First-principles data

At the r2SCAN+U level, V2P2O7 (space group C2/m, No. 12) shows a formation energy of -2.46 eV/atom.

According to DFT (r2SCAN), orthorhombic ruthenium diboride has a formation energy of -0.31 eV/atom.

At the r2SCAN+rVV10 level, Tl2SrTiSe4 (space group P21212, No. 18) shows a formation energy of -1.22 eV/atom.

At the DFT (r2SCAN) level, Tl2CuAuGe2Te6 (space group C2/c, No. 15) shows a formation energy of -0.15 eV/atom.

According to r2SCAN0, CsPr2LuI2O12 (space group R-3, No. 148) has a formation energy of -1.94 eV/atom.

According to DFT (PBEsol), Ag3Cd3In (space group Ama2, No. 40) has a formation energy of -0.06 eV/atom.

According to r2SCAN+rVV10, Sb8O8BrCl3F4 (space group P1, No. 1) has a formation energy of -1.59 eV/atom.

At the DFT (r2SCAN) level, SrAlSi5 (space group Pnma) shows a formation energy of -0.14 eV/atom.

At the SCAN level, rutile VO2 (space group P42/mnm) shows a formation energy of -2.66 eV/atom. Experiment gives VO2 (P42/mnm) a formation enthalpy of -713 kJ/mol (tetragonal).

At the hybrid DFT (HSE06) level, Ba2CuNSe (space group P4/mmm, No. 123) shows a formation energy of -1.02 eV/atom.

According to r2SCAN+rVV10, Pd2S3 (space group Pmmn, No. 59) has a formation energy of -0.27 eV/atom.

According to DFT (r2SCAN), Ba2HgO4 (space group I4/mmm, No. 139) has a formation energy of -1.76 eV/atom.

According to DFT (r2SCAN), ScPtZn (space group Cmcm, No. 63) has a formation energy of -1.01 eV/atom.

At the DFT (r2SCAN) level, CaPtSn2O6 (space group Cmmm, No. 65) shows a formation energy of -1.90 eV/atom.

At the DFT (r2SCAN) level, V2Fe4GeSi (space group Pmmm) shows a formation energy of -0.25 eV/atom.

At the r2SCAN+rVV10 level, Li2PbSnBi5Sb (space group R3m, No. 160) shows a formation energy of -0.16 eV/atom.